compound & system & functional & remark & result \\
\hline
glassy InGaZnO4 & Zn atom (bonded to 4 O; 2.63 Å from the defect) at an O vacancy (charge +2; the missing O was bonded to 1 Ga and 3 Zn; nearest metals Zn at 2.1 Å, Zn at 2.6 Å, Zn at 2.7 Å, Ga at 2.9 Å and In at 3.5 Å) & LAK on r²SCAN geometries & such values missed their lab check; a learned potential made the glass & quadrupole coupling C_Q of ⁶⁷Zn -32.1 MHz \\
gaseous MoCl(PMe3)2 & name: chlorobis(trimethylphosphine)molybdenum & ωB97M-V//ωB97X-D3(BJ) & - & Mo 4d share of the orbital emptied by vertical ionization 63 %; Mo 5s share of the orbital emptied by vertical ionization 11 %; C 2p share of the orbital emptied by vertical ionization 7 %; P 3p share of the orbital emptied by vertical ionization 6 %; share of the orbital emptied by vertical ionization that lies outside the free atoms' occupied shells 5 %; root-mean-square radius of the orbital emptied by vertical ionization 1.9 Å \\
NiCl2(10-14) with one added NiCl2 unit & reaction Ni* + Cl* + Hhfac(g) → Ni(hfac)* + HCl(g) at the added Ni atom (originally bonded to 4 Cl), 1.44 nm² cell & RPBE//r²SCAN+rVV10 & not checked against measurements; its electronic state is in doubt & reaction energy of the ligand's uptake 0.39 eV \\
adlayer of Cp on Sc/Si-terminated ScSi(010) (axes c < a < b) & supercell area of 1.6 nm² & optB88-vdW//rev-vdW-DF2 & not checked against measurements & mean formation energy per adsorbate (0.6 per nm², against CH4(g) and H2(g)) 3.87 eV; mean formation energy per adsorbate (1.9 per nm², against CH4(g) and H2(g)) 3.89 eV; mean formation energy per adsorbate (2.5 per nm², against CH4(g) and H2(g)) 3.89 eV; mean formation energy per adsorbate (3.1 per nm², against CH4(g) and H2(g)) 4.05 eV; mean formation energy per adsorbate (3.8 per nm², against CH4(g) and H2(g)) 4.29 eV; mean formation energy per adsorbate (4.4 per nm², against CH4(g) and H2(g)) 4.41 eV \\